Simulation summary

| Crystal | Symmetry | System | Method | Remark | Result |
|---|---|---|---|---|---|
| Cu2 Y1 Zr1 | Amm2, No. 38 | - | HSE | - | atomic volume 19.6 Å³/atom |
| ordered NaCd₀.₅Zn₁.₅Al₀.₅Ga₀.₅S₄ | P1, No. 1 | on the lattice of Ag2CdZn3AlGaS8 | GGA-PBEsol | - | computed smallest direct gap 2.466 eV |
| VMnFeSn | F-43m | - | r²SCAN+SOC | doubtful: a missing or small moment may come from starting with too little spin, or none | D(E) averaged from about 0.2 eV below to about 0.2 eV above EF 0.084 states/eV per atom |
| Ga5P4Sb | Imm2 | +1% biaxial strain in the (100) plane | HSE | - | atomic volume 22.2 Å³/atom |